DFT results

PdSn (P6$_3$/mmc, No. 194)
functional: PBEsol+DMFT
largest screened d-shell local moment in the paramagnetic phase: 0.024 μ_B
largest instantaneous d-electron local moment: 0.712 μ_B
quasiparticle mass enhancement: 1.016

ZrRuRh$_2$ (P4/mmm, No. 123)
functional: PBEsol+DMFT
largest screened d-shell local moment in the paramagnetic phase: 0.243 μ_B
largest instantaneous d-electron local moment: 1.563 μ_B
quasiparticle mass enhancement: 1.197